compound  space group  case  functional  remark  net magnetic moment [μB/atom]
Sc2MnCuPb4  Amm2  -  DFT (r2SCAN)  -  0.42
FeAlSn  I4mm, No. 107  +2.25% biaxial strain in the (001) plane  DFT (PBEsol)  -  0.33
Rb2VI5Br  I4mm  -  DFT-LDA  -  0.11
VHf₂Pt₂S₁₀  P3̄m1, No. 164  -  r2SCAN+rVV10  -  0.07
FeSi-type chromium monogermanide  -  -  DFT-LDA  -  0.41
Fe₂PdMn₆  C2/m, No. 12  +1.6% biaxial strain in the (001) plane, other dimensions held  DFT (PBEsol)  not the ground state; doubtful  0.19
MnRhAs  P6̄2m, No. 189  spins parallel  DFT (r2SCAN)  -  1.28
Fe₂NiB  I4̄, No. 82  +1% uniaxial strain along [001], other dimensions held  DFT (r2SCAN)  -  1.39
wolframite-type manganese molybdate  -  -0.75% biaxial strain in the (001) plane  DFT (r2SCAN)  -  0.83
CsKMoOF5  Imm2  -2% biaxial strain in the (010) plane  hybrid DFT (HSE06)  -  0.11
chromium(II) selenide  P6₃/mmc, No. 194  -  vdW-DF-cx  -  1.92
Mn7Ni  Pmmm  +4.5% biaxial strain in the (001) plane  DFT (r2SCAN)  doubtful  0.67